Calculated properties

Formula, Space group, Case, Theory, Mean outward relaxation of the nearest neighbours around the defect [angstrom], Maximum change in position of a host atom [angstrom]
Fe3 Ge1, Pm3̄m, "neutral Ge antisite on the Fe site (Ge_Fe), 32-atom cell", DFT-PBE, 0.027, 0.127